Va(W)⁰ (site 1 of 3) in TaW₃Mo₃N₇ (tantalum tungsten molybdenum nitride) (Cm) (simulation box of 42 atoms) was studied in HISS, where its DOS near E_F (about ±0.4 eV) equals 0.298 states/eV per atom.